First-principles data

Formula, Case, Method, Remark, Quadrupole coupling C_Q of ⁶⁷Zn [MHz]
amorphous GaZnO_x (Ga/Zn = 1/2), "Zn atom (bonded to 4 O at 1.92 to 2.22 Å), quenched, defect-free, sample ID 6", HSE06 on r²SCAN geometries, such values missed their lab check; a learned potential made the glass, 26.7